Simulation summary

* clean Mo(110), reaction MoCl5 → MoCl4* + Cl* at a full inhibitor layer of benzenethiol (bound by PhSH → C6H5* + S* + ½ H2; 2.0 per nm²), less one molecule per cell,, A = 1.54 nm² per cell: r2SCAN+rVV10 (remark: not checked against measurements; other bonds change too) reaction energy from the separated reactants to the adsorbed products -7.18 eV
* single Ru adatom at a B step (with a triangular microfacet) of Ru(0001), with Zn in every third edge site: transition-state theory on PBEsol (remark: the same calculation in r2SCAN+rVV10 missed its lab check on barriers; functionals disagree on its spin; the added element's arrangement is assumed) rate constant k(25 °C) per path for hops along the step's lower edge 1.9e-05 s⁻¹, rate constant k(100 °C) per path for hops along the step's lower edge 0.048 s⁻¹, rate constant k(250 °C) per path for hops along the step's lower edge 350 s⁻¹, rate constant k(400 °C) per path for hops along the step's lower edge 49000 s⁻¹
* gas-phase reaction BaEt2 → BaEt + Et: PBE0-D3(BJ) (remark: not checked against measurements) bond dissociation enthalpy, ΔH_298 173.0 kJ/mol, ΔS_rxn at 298 K and 1 bar 174 J/(mol K)
* fluorinated wurtzite ZnO(10-10), with 11.9 F per nm², ligand transfer F* + AlCl(CH3)2 → Cl* + AlF(CH3)2, which hands Cl to a top Zn atom (originally bonded to 4 F and 1 O), 1.34 nm² cell: r2SCAN+rVV10 (remark: the surface is metastable, as it has a lower form) Bader charge of the reacting Zn at the TS 1.41 e, Bader charge of the reacting F at the TS -0.89 e, Bader charge of the reacting Al at the TS 2.41 e, Bader charge of the reacting Cl at the TS -0.63 e
* clean (101) facet of anatase-phase TiO2, ordered monolayer of the thiol C4H10S (R-SH → RS* + H*, R = butyl, H* on a surface anion): rev-vdW-DF2 (remark: not checked against measurements; a small difference, which magnifies errors; at one density or more, protons moved, so the layer isn't quite the equation's product) ΔE_rxn per additional molecule for a coverage change from 2.58 to 3.45 nm⁻² (exothermic if negative) -0.7 eV, ΔE_rxn per additional molecule for a coverage change from 3.45 to 5.17 nm⁻² (exothermic if negative) -1.0 eV
* hexagonal BN, Rh dopant on a B site (Rh_B): r2SCAN+rVV10 with HSE06 band edges (remark: a charge may not be stable) max. stable charge state q 2 e, lowest thermodynamically stable charge state -3 e
* amorphous In-Ga-Zn-O (In:Ga:Zn = 1:3:6), O atom (neighbours Ga at 1.81 Å (which has 3 O), Ga at 2.07 Å (5 O), In at 2.16 Å (5 O), Zn at 2.34 Å (5 O); 3.1 Å from the defect) at an O vacancy (charge +1; the missing O was bonded to 2 Ga and 1 Zn; nearest metals Ga at 1.6 Å, Ga at 1.8 Å, Zn at 2.5 Å, Ga at 3.4 Å and Zn at 3.5 Å): DFT-r2SCAN (remark: a learned potential made the glass; this form is never the stable one in HSE06) s contribution to the local spin moment in the PAW sphere 0.002 electrons, np↑ − np↓ within the atomic PAW sphere 0.068 electrons
* dissociative electron attachment to gas-phase CHBrI yielding CHBr⁻ + I: PBE0-D3(BJ)//ωB97X-D3(BJ) (remark: not checked against measurements) 0 K thermochemical threshold energy 1.10 eV
* clean Cu(111), tetrakis(ethylmethylamido)hafnium adsorbed on a full inhibitor layer of acetic acid (bound by AcOH → C2H3O2* + ½ H2; 6.7 per nm²), 10 Pa gas pressure, 1.48 nm² cell: transition-state theory on r2SCAN+rVV10 (remark: not checked against measurements; with estimated vibrations) lg θeq for molecular adsorption at 250 °C, with no reactions considered -11.7
* the gas-phase dissociative ionization e⁻ + Si(OEt)2 → Si(OEt)⁺ + OEt + 2 e⁻: B2GP-PLYP-D3(BJ)//ωB97X-D3(BJ) (remark: not checked against measurements; a structure keeps a stray imaginary mode) 0 K thermochemical threshold energy 10.78 eV
* trisilylamine adsorbed on fluorinated β-Ga2O3(010), with 2.9 terminal F and 8.7 bridging F per nm², associative (non-dissociative) adsorption at 0.73 nm⁻²: r2SCAN+rVV10 (remark: not checked against measurements; the surface is metastable, as it has a lower form; at best metastable, as a reacted form is lower in r2SCAN+rVV10) ΔE_ads (negative means binding) -1.31 eV
* splitting of chemisorbed AlHCl into adsorbed AlH and a chlorine adatom on Al-terminated Al3Ti(110): RPBE//rev-vdW-DF2 activation energy from the adsorbed reactant 0.39 eV
* non-crystalline HfO2 with 6.7 surface OH groups per square nanometer, reaction O-H* + Ru(C6H6)(chd) → O-Ru(C6H6)(chd·H)* (Ru(C6H6)(chd) = (benzene)(1,3-cyclohexadiene)ruthenium), 10 Pa gas pressure, 1.19 nm² cell: transition-state theory on HSE06-D3(BJ)//r2SCAN+rVV10 (remark: r2SCAN+rVV10 missed its lab check on sticking probabilities; a lower path may exist; one patch of a glass that a learned potential made) Arrhenius Ea of the reaction from the adsorbed state at 250 °C 1.41 eV, log10 of the forward rate constant from the adsorbed state (s⁻¹) at 250 °C -2.1, log10(k_rev/s⁻¹) at 250 °C 7.4, log10 of the site-normalised forward rate (s⁻¹) at 250 °C, reverse step neglected -2.4
* interstitial O near the interface of amorphous SiO2 on amorphous InGaZnO4, 6.2 Å into the amorphous InGaZnO4 from interface 2, bonded to 1 In + 1 O + 1 Zn at charge +2, bonded to 2 Ga + 1 In + 1 Zn at charge -2: TASK (remark: one site in one model; includes a wider rearrangement of the stack; the defect moves or rebonds away from this site; not converged with the cell's size; its depth differs with its charge; the same calculation in HSE06 missed its lab check) U_eff = E(q+1) + E(q−1) − 2E(q) at q = -1 -0.36 eV
* LiIrAl2 [Fm-3m]: DFT-r2SCAN (remark: not checked against measurements) electron-phonon coupling strength λ 0.476, transport electron-phonon coupling constant λtr 0.474, ωln (log-averaged phonon frequency) 17.1 meV
* native copper oxide modeled as Cu2O(100) with 5.6 bridging OH nm⁻², reaction O-H* + Mo(cht)(CO)3 → O-Mo(CO)3(cht·H)* (Mo(cht)(CO)3 = tricarbonyl(cycloheptatriene)molybdenum), A = 1.43 nm² per cell: rev-vdW-DF2//r2SCAN+rVV10 (remark: r2SCAN+rVV10 missed its lab check on barriers; a higher saddle may lie on the way) surface reaction barrier starting from the adsorbed state 0.83 eV, apparent barrier (transition state vs. separated reactants) 0.06 eV